PBEsol on HSE06 geometries predicts that the point defect C$_\text{i}$ in monoclinic HfO$_{2}$ (charge -1, spin 1/2, about C1 symmetry, nucleus: O with 1 C at 1.43 Å and 3 Hf at 2.10 to 2.28 Å, 1.43 Å from the atom with the most spin) (remark: this charge is never the stable one) has an isotropic ¹⁷O hyperfine coupling a of -6.88 MHz, an axial ¹⁷O hyperfine coupling b (A∥ = a + 2b) of -23.6 MHz, a quadrupole coupling eQVzz/h of ¹⁷O of -4.52 MHz and a net spin on the atom (in its Voronoi cell) of 0.139 electrons.

r²SCAN on HSE06 geometries predicts that the point defect B$_\text{i}$ in low quartz (SiO$_{2}$) (charge +2, spin 1/2, about C1 symmetry, nucleus: O with 1 B at 1.54 Å and 2 Si at 1.71 to 1.76 Å, 1.54 Å from the atom with the most spin) (remark: this charge is never the stable one; in a test radical the isotropic part was over 25% off the all-electron value) has an isotropic ¹⁷O hyperfine coupling a of -38.2 MHz and an axial ¹⁷O hyperfine coupling b (A∥ = a + 2b) of -6.24 MHz.